Calculated properties

* Ta6Nb (No. 148): HSEsol density of electronic states g(E) within roughly 0.2 eV on either side of the Fermi level 1.056 states/eV per atom
* Ti4NbVSi4 (No. 83): WC computed band gap 0.00 eV
* SrCaO2 (No. 115): AM05 relative permittivity εr (electronic contribution, averaged over directions) 3.345, n∞ (orientational average) 1.829, birefringence Δn (ne − no) 0.004
* Lu2O2Se (P-3m1): HISS+SOC computed minimum direct energy gap 3.383 eV